Calculated properties

At the HSE06 hybrid DFT level, Ti5Mo3 (P4/mmm) shows a volume of 16.3 Å³/atom. At the OFR2 level, VNbWRu3 (P4mm) (+0.8% biaxial strain in the (001) plane) shows a density of states within about 0.2 eV of the Fermi level of 0.911 states/eV per atom. According to AM05, Ba2OsP2 (I4/mmm) has a density of states within about 0.2 eV of the Fermi level of 0.521 states/eV per atom, a spin polarisation near the Fermi level of -31.62 % and a largest spin moment on one atom of 0.174 μB. According to DFT (PBEsol), α-Ti (P63/mmc) (+6.75% shear strain between [0001] and [11-20]) (remark: doubtful: the average over energy may be far from the value at the Fermi level itself, and can even change the other way) has a density of states within about 0.2 eV of the Fermi level of 1.161 states/eV per atom. At the DFT (PBEsol) level, Sc3Fe2Co6Ni (R-3m) shows a lattice constant a of 4.751 Å, a lattice constant c of 23.47 Å, a density of 7.154 g/cm³ and a mean distance to the nearest neighbour of 2.451 Å. At the HSE06 hybrid DFT level, K3AsS4 (I-43m) shows a density of 2.303 g/cm³, a mean distance to the nearest neighbour of 2.547 Å, a lattice constant a of 7.731 Å and a mean distance from the K site to its 4 nearest neighbours of 3.157 Å. According to DFT (PBEsol), MnNi5Fe2 (I4/mmm) has a calculated band gap of 0.00 eV. At the WC level, Pd6CoAl2 (Fmmm) (remark: doubtful: it includes the strain energy of another functional's geometry) shows an energy of formation of -0.50 eV/atom. According to HSE06 hybrid DFT, Fe2CoMn3 (P2/m) (remark: not the ground state; doubtful) has a density of states within about 0.2 eV of the Fermi level of 0.776 states/eV per atom. According to GLLB-SC, Pb4H6Cl10Si4 (P-1) (pressurized to 3 GPa) has a calculated band gap of 3.07 eV. At the r2SCAN meta-GGA level, Hf4MoSi3 (I4/mcm) ((110) plane strained biaxially by +1.6%, remaining dimensions unchanged) shows a density of states within about 0.4 eV of the Fermi level of 0.499 states/eV per atom and a mean in-plane stress, positive in tension of 6.080 GPa. At the DFT-LDA level, Cu6AuSn (P-6m2) shows a volume of 12.9 Å³/atom.